Simulation summary

Cs3WF6 [P4/mnc] was studied in r²SCAN+U, where its energy above hull (E_hull) equals 11 meV per atom and its calculated density equals 5.17 g/cm3.